1. IrSi (iridium monosilicide) (Pnma, No. 62), (100) surface, outer planes as cut: Si/Si/Ir2/Si at depths of 0.0/0.7/1.8/2.8 Å, axes: 5.6 × 3.3 × 6.3 Å: RPBE//rev-vdW-DF2 (remark: not checked against measurements) surface energy γ (at mid-range chemical potentials) 2.2 J m-2
2. normal spinel magnesium aluminate, chromium dopant on an aluminum site, optimal growth conditions for doping, Cr at 0 eV and Al at -2.11 eV on a chemical-potential scale where the pure elements are 0: r2SCAN with HSE06 band edges (remark: not checked against measurements) formation energy at the VBM for charge state +2 -2.35 eV, formation energy at the VBM for charge state +1 -1.82 eV, formation energy at the VBM for charge state 0 0.05 eV, formation energy at the VBM for charge state -1 6.47 eV, formation energy at the VBM for charge state -2 14.57 eV, defect formation energy at mid-gap 0.05 eV
3. gas-phase dissociative ionization e⁻ + PhPO3H2 → C6H6O2P (SMILES O=[P](O)c1ccccc1) + OH⁺ + 2 e⁻, parent molecule: phenylphosphonic acid: ωB97M-V//ωB97X-D3(BJ) (remark: not checked against measurements) thermochemical onset at 0 K 18.05 eV
4. amorphous In-Ga-Zn-O (In:Ga:Zn = 2:1:1), O atom (bonded to 3 Ga; 2.55 Å from the defect) at interstitial H (charge -1; as a hydroxyl; nearest metals In at 2.7 Å, In at 2.8 Å, In at 2.9 Å, Ga at 2.9 Å and Ga at 2.9 Å): DFT-r2SCAN (remark: not checked against measurements; a learned potential made the glass; metals trap two of the electrons, and in HSE06 such forms are almost never as stable as charge +1; includes a lasting rearrangement of the glass; without the cell's charged background, about 0.2 eV higher per unit of positive charge; with the core hole its sign may differ) O 1s binding energy shift without final-state effects, relative to the O average in the defect-free film 0.29 eV, initial-state ΔBE(O 1s) vs. the same atom without the defect 0.17 eV
5. non-crystalline SiC hydrogenated to 42 at.% H (cell formula Si40C44H60), reaction Si-Si + H2O → Si-OH + H-Si of one molecule with one Si-Si bond, at one 2.41 Å bond picked as typical, with the attacked Si bonded to 3 C and 1 Si, and the leaving Si to 3 C and 1 Si at angles of 100°, 104° and 118° to the bond, at the transition state: r2SCAN+rVV10 (remark: the glass is a bond-switching model; the highest of 2 saddles) Bader charge on the attacked Si atom 2.58 e, Bader charge q(Si) of the leaving atom 2.02 e, q_Bader(O of the molecule) -1.43 e, transferred-H Bader charge -0.06 e
6. MoO2Cl2 on clean Ru(0001), coverage 0.99 per nm², reacted: split into MoO2Cl (on Ru) and Cl (on Ru), 1 Mo-Cl bond opened: r2SCAN+rVV10 (remark: this method missed its lab check; other products may be lower) reactive adsorption energy E_ads vs. gas-phase adsorbate (more negative = stronger binding) -4.15 eV
7. reduced-density amorphous InGaZnO4 (ρ = 5.53 g cm⁻³), In atom (bonded to 6 O; 2.69 Å from the defect) at interstitial H (charge -1; as a hydroxyl; nearest metals In at 2.5 Å, In at 2.7 Å, Zn at 2.7 Å, In at 2.7 Å and In at 2.9 Å): LAK on r2SCAN geometries (remark: such values missed their lab check, which had only other elements; a learned potential made the glass; metals trap two of the electrons, and in HSE06 such forms are almost never as stable as charge +1; includes a lasting rearrangement of the glass) C_Q (e²qQ/h) of ¹¹⁵In 148 MHz
8. model SiOCH: methylated a-SiO2, 2.8 Si-CH3 nm⁻², 1.4 OH nm⁻², reaction O-H* + MoO2Cl2 → O-MoO2Cl* + HCl at a full inhibitor layer of acetylacetone (enol) (bound by Hacac + OH* → C5H7O2* + H2O; 0.7 per nm²), supercell area of 1.45 nm²: rev-vdW-DF2//r2SCAN+rVV10 (remark: not checked against measurements; one patch of a glass that a learned potential made; the slab may have a lower form) ΔETS (vs. separated reactants) 1.40 eV, ETS − EIS, with the adsorbed state as initial state (IS) 1.81 eV, energy of the adsorbed products relative to the separated reactants 0.39 eV, energy of the separated products relative to the separated reactants 0.79 eV
9. amorphous HfO2 with 6.7 OH per nm², tetrakis(dimethylamido)hafnium adsorbed on a full inhibitor layer of acetylacetone (enol) (bound by Hacac + OH* → C5H7O2* + H2O; 3.3 per nm²), 1.19 nm² cell: r2SCAN+rVV10 (remark: not checked against measurements; one patch of a glass that a learned potential made) adsorption energy for molecular (undissociated) adsorption, negative if favorable -0.74 eV
10. amorphous Ga-Zn mixed oxide with a molar Ga-to-Zn ratio of 5:1, O atom (bonded to 3 Ga at 1.85 to 1.88 Å), non-defective cell, melt-quench realization 2: LAK on r2SCAN geometries (remark: such values missed their lab check; a learned potential made the glass) C_Q(¹⁷O) 5.53 MHz
11. the reaction N2H4* → NH2NH* + H* on Mo(110) precovered with 3.6 Br per nm², 1.12 nm² cell: RPBE//rev-vdW-DF2 (remark: any barrier to entering the layer is left out) saddle-point energy with respect to the gaseous reactant -0.14 eV
12. ordered Hf0.5Zr0.5O2 (Cmmm, No. 65), gallium dopant on a hafnium site: DFT-HSE06 (remark: this charge state isn't settled) shortest Ga–O separation, defect charge +2 1.83 Å, Ga dopant offset from the lattice site at q = +2 0.49 Å, shortest Ga–O separation, defect charge +1 1.87 Å, Ga dopant offset from the lattice site at q = +1 0.34 Å, shortest Ga–O separation, defect charge -1 2.04 Å, Ga dopant offset from the lattice site at q = -1 0.01 Å
13. non-crystalline HfF4, reaction Hf* + 4 F* + H(Me2amd)(g) → Hf vacancy + HfF3(Me2amd)(g) + HF(g) (Me2amd = N,N'-dimethylacetamidinate) at a top Hf atom (originally bonded to 6 F), cell area 1.39 nm²: rev-vdW-DF2//r2SCAN+rVV10 (remark: r2SCAN+rVV10 missed its lab check on which materials etch; one site of one small amorphous model) ΔE_overall per atom removed 2.47 eV
14. amorphous In-Ga-Zn-O (In:Ga:Zn = 4:1:1), O atom (bonded to 1 In, 2 Ga and 1 Zn at 1.83 to 2.39 Å), non-defective cell, melt-quench realization 1: DFT-r2SCAN (remark: such values missed their lab check; a learned potential made the glass) C_Q(¹⁷O) -3.74 MHz, electric field gradient asymmetry parameter 0.52
15. Ni3Sn-type Ni3Zr, r²SCAN geometry: DFT-PBEsol resistivity–mean free path product for transport along a, constant-λ approximation 46.6 ×10⁻¹⁶ Ω m², c-axis ρ₀λ figure of merit in the constant-mean-free-path approximation 16.5 ×10⁻¹⁶ Ω m², resistivity × mean free path (constant MFP, based on direction-averaged conductivity) 29.0 ×10⁻¹⁶ Ω m²
16. Si40O40N18C10H14 model of amorphous SiOCN with 11 at.% hydrogen, reaction Si-N + H2 → Si-H + H-N of one molecule with one Si-N bond, at one 1.75 Å Si–N bond selected for a low-energy product, attacked Si coordinated by 2 O and 2 N, leaving N by 3 Si at 125° and 126° to that bond: PBE0-D3(BJ) on r2SCAN+rVV10 geometries (remark: not checked against measurements; the glass is a bond-switching model) initial-state energy (molecule next to the bond) referenced to the free gas and the bare glass -0.17 eV
17. 180° wall between polar domains on the (21-30) plane of wurtzite ZnO, kinked IDB*, kink spacing 2½ cells, migrating by kink motion, +2% biaxial strain perpendicular to the polar axis: DFT-r2SCAN (remark: not checked against measurements) domain wall energy 163.1 mJ/m², Ea for one-step motion of the whole domain wall, per unit area 64.9 mJ/m², difference in polarization between the domains on either side of the wall 152.3 μC cm⁻²
18. precursor complex for the gas-phase MoOF4 + SiCl2 → MoO(SiCl2F)F3 insertion, singlet spin state: ωB97M-V//ωB97X-D3(BJ) (remark: not checked against measurements) H_rel (298 K, separated reactants as zero) -37.5 kJ/mol
19. Co (Fm-3m), C migration by the interstitial mechanism, ferromagnetic: RPBE (remark: this method missed its lab check on diffusivities) migration energy for three-dimensional diffusion excluding zero-point energy 1.79 eV, zero-point-corrected energy barrier to three-dimensional migration 1.75 eV
20. diamond cubic silicon, zinc-vacancy complex, energetically preferred configuration in each charge state: DFT-HSE06 formation energy change ΔE_form at the VBM for defect charge -1 and a -1.5% hydrostatic change in cell volume -232 meV, formation energy change ΔE_form at the VBM for defect charge -1 and a +1.5% hydrostatic change in cell volume 205 meV, strain-induced change in formation energy of the defect in charge state -1 with the Fermi level at the valence band maximum, most favourable orientation, (001) biaxial strain of -2% -606 meV, strain-induced change in formation energy of the defect in charge state -1 with the Fermi level at the valence band maximum, most favourable orientation, (001) biaxial strain of +2% 96 meV, strain-induced shift in formation energy for the lowest-energy defect orientation, uniaxial stress along [110], -1% strain, q = -1, EF = E_VBM -235 meV, strain-induced shift in formation energy for the lowest-energy defect orientation, uniaxial stress along [110], +1% strain, q = -1, EF = E_VBM -46 meV
21. amorphous In-Ga-Zn-O (In:Ga:Zn = 1:3:6), Zn atom (bonded to 4 O; 2.18 Å from the defect) at an O vacancy holding one H (charge +1; as H on metal; the missing O was bonded to 2 In, 1 Ga and 1 Zn; nearest metals In at 1.8 Å, Zn at 2.2 Å, Ga at 2.2 Å, In at 2.5 Å and Zn at 3.4 Å): DFT-r2SCAN (remark: such values missed their lab check; a learned potential made the glass; includes a lasting rearrangement of the glass) zinc-67 quadrupolar coupling C_Q 25.0 MHz, electric field gradient asymmetry parameter 0.59
22. O-deficient site (V_O) with added S close to the a-HfO2/a-In2O3 interface, depth in a-HfO2 = 2.0 Å, relative to interface 1: HISS (remark: one site in one model; one charge is only metastable; includes a wider rearrangement of the stack; the same calculation in HSE06 missed its lab check) thermodynamic transition level ε(+2/+1) relative to the valence band maximum of amorphous In2O3 4.01 eV, thermodynamic transition level ε(+2/0) relative to the valence band maximum of amorphous In2O3 3.04 eV
23. Al2O3 film on the In0.5Ga0.5As(110) substrate, As atom (bonded to 2 Ga at 2.42 to 2.49 Å and 1 In at 2.56 Å; 0.8 Å into the In0.5Ga0.5As from the interface) in a stack: PBEsol ΔSCF on HSE06 geometries (remark: atoms' shifts narrowly missed their lab check; one small model of the interface; the alloy is an ordered stand-in) ΔBE(As 3d) vs. the In0.5Ga0.5As interior mean -0.48 eV, As 3d XPS shift (initial-state part, referenced to the average peak position inside the In0.5Ga0.5As) -0.60 eV, As 3d final-state shift vs. the mean BE inside the In0.5Ga0.5As layer 0.12 eV
24. amorphous Si3N4 surface with 4.3 NH2 nm⁻² and 4.3 NH nm⁻², reaction [CH3O3S]* + HfCl4 → Cl* + [CH3O3S]HfCl3 at a full inhibitor layer of methanesulfonic acid (bound by MeSO3H + NH2* → CH3SO3* + NH3; 3.4 per nm²), supercell area of 1.16 nm²: HSE06-D3(BJ)//r2SCAN+rVV10 (remark: not checked against measurements; from a constrained structure, not a true saddle; its edge-sharing tetrahedra may be unusually reactive; one patch of a glass that a learned potential made; the slab has a lower form) ΔETS (vs. separated reactants) 0.39 eV, ETS − EIS, with the adsorbed state as initial state (IS) 1.90 eV
25. the product complex of the gas-phase protolysis RhCp(CO)2 + CH3OH → Rh(CH3O)(CO)2 + CpH, singlet: ωB97X-D3(BJ) r(H–C) for the bond made in the reaction 1.10 Å, Mayer bond order (MBO) of the H–C bond created during the reaction 0.92
26. lutetium-doped wurtzite GaN (8.33% of cation sites), (0001) film, εxx = εyy = +2%, single SQS cell (Ga44Lu4N48), single ferroelectric domain: DFT-r2SCAN (remark: the same calculation in r2SCAN+rVV10 missed its lab check) effective d33 of a film clamped by its substrate, along the film normal 4.35 pm/V
27. fluorinated monoclinic ZrO2(001), with 7.5 bridging F per nm², recoil ejection of F from the surface, 8.43 eV primary knock-on atom F in the topmost position, 2 F–Zr bonds to the slab, directed along the normal toward vacuum, 1.07 nm² cell, 0 K, one simulation: r2SCAN molecular dynamics (remark: the fragment may still share charge with the slab where its flight was stopped) E⊥(F) at t = 56.61 fs 2.09 eV
28. clean (0001) face of hexagonal-phase La2O3, reaction La* + WF6(g) → [1 W in La's place, with 3 F adsorbed]* + LaF3(g) at a top La atom (originally bonded to 6 O), cell area 1.20 nm²: ωB97M-V//r2SCAN+rVV10 (remark: not checked against measurements) energy change of the conversion reaction -3.85 eV
29. amorphous In-Ga-Zn-O (In:Ga:Zn = 1:1:4), O atom (of those within 4 Å) whose 1s level changes most at an O vacancy (charge +2): r2SCAN with half a core hole (remark: such values missed their lab check; a learned potential made the glass; some sites include a lasting rearrangement of the glass) E_centroid (O K-edge XAS, 528–548 eV, 1 eV broadening, calibrated to expt. ZnO peak, avg. of 16 sites) 538.65 eV, lowest of 16 site-resolved oxygen K-edge absorption centroids (taken from 528 to 548 eV, spectra broadened by 1 eV and calibrated to the experimental ZnO peak) 537.80 eV, maximum over 16 sites of the intensity-weighted mean energy of the O K-edge absorption in the 528–548 eV range, with 1 eV broadening and calibration to the measured ZnO peak 539.13 eV, 1-sigma spread of the intensity-weighted mean energy of the O K-edge absorption over 16 sites 0.32 eV, intensity-weighted mean energy of O K-edge absorption in the 528–548 eV range, averaged over the 4 sites where the absorber bonds to 1 In, 1 Ga and 1 Zn, with spectra broadened by 1 eV and calibrated to the measured peak of ZnO 538.70 eV, center of gravity of the O K-edge absorption from 528 to 548 eV (mean of the 3 sites coordinated to 4 Zn, 1 eV broadening, energy scale calibrated to the measured ZnO peak) 538.72 eV
30. oxygen vacancy close to the interface between amorphous Al2O3 and (-201) β-Ga2O3, site in the amorphous Al2O3 film, 5.4 Å off interface 2, CN = 3 (Al): HISS (remark: one site in one model; not converged with the cell's size; a lower structure may be missing; the same calculation in HSE06 missed its lab check) effective electron correlation energy, U_eff, of the defect in charge state +1 -0.86 eV
31. aluminum- and gallium-doped Pca2_1 ZrO2 with the two dopants on 3.12% and 3.12% of the cation sites respectively and 1.56% of the O sites vacant for charge compensation, zero external stress, one Zr30AlGaO63 SQS supercell, one domain, index 1 for the long axis and 3 for the polar axis, pointing along P relative to fluorite: DFT-HSE06 (remark: not checked against measurements; functionals disagree widely) piezoelectric modulus e33 -1.07 C/m²
32. the gas-phase ligand exchange Pt(MeCp)(CH3)3 + Zn(C2H5)2 → Pt(C2H5)(MeCp)(CH3)2 + Zn(C2H5)(CH3): PBE0-D3(BJ)//ωB97X-D3(BJ) (remark: not checked against measurements) enthalpy of reaction at 298 K -20.9 kJ/mol